r2SCAN+rVV10 with HSE06 band edges gives GaP(110) (F-43m) covered by KBr(110) (Fm-3m) an Ev(KBr) - Ev(GaP) of -2.93 eV and an Ec(KBr) - Ec(GaP) of 0.37 eV.

r2SCAN+rVV10 with HSE06 band edges gives Cmcm InBr(010) on Pa-3 MgSe2(100) an Ev(InBr) - Ev(MgSe₂) of 1.16 eV and an Ec(InBr) - Ec(MgSe₂) of -0.20 eV.